1. CsPdBr3 (C2/m), (010) facet, 21.4 Å film: r²SCAN+SOC (remark: doubtful: it includes the strain energy of another functional's geometry) surface energy 0.1 J m⁻²
2. RhNi4Cu4 (I4/mmm): DFT-PBEsol (remark: without LO-TO splitting) highest-frequency Γ mode without LO–TO splitting 262 1/cm